Simulation summary

the reaction RhF6* → RhF5* + F* on Rh(111) precovered with 15.9 Zn per nm², 1.01 nm² cell by rev-vdW-DF2 (remark: further bonds break past the saddle) => breaking Rh-F bond distance at the TS 2.52 Å, imaginary frequency of the transition state (magnitude, rigid slab) 78 1/cm, q_Bader(ads) at the TS -2.34 e, ZPVE correction to the forward barrier height -0.04 eV